Calculated properties

At the HSE06-D3(BJ)//r2SCAN+rVV10 with a CCSD(T) cluster correction level, the etch step (*O)2Si(CH3)2 + HF(g) + HF(g) → (*O)SiF(CH3)2 + *OH + HF(g) (HF breaking the Si-O back bond, with a second HF as the proton's relay) on SiO2 (amorphous, Si-CH3 coverage 4.1 nm⁻²) (at the Si that starts bonded to O at 1.64, O at 1.65, C at 1.84 and C at 1.85 Å, whose 1.65 Å bond breaks, 1.45 nm² cell) (remark: not checked against measurements; one patch of a glass that a learned potential made; one site of one small amorphous model) shows a co-adsorption energy of both molecules before reaction (negative if bound) of -0.76 eV.